dipolar dissociation (DD) channel e⁻ + WHF3 → F⁻ + [WHF2]⁺ + e⁻ (gas phase) by B2GP-PLYP-D3(BJ)//ωB97X-D3(BJ) (remark: not checked against measurements) => minimum energy thermochemically required for the reaction at 0 K 10.38 eV